{"compound": "Sc4Nb2Sn3C3", "space_group": "C2/c", "method": "DFT-r2SCAN", "V/N [Å3/atom]": 17.1}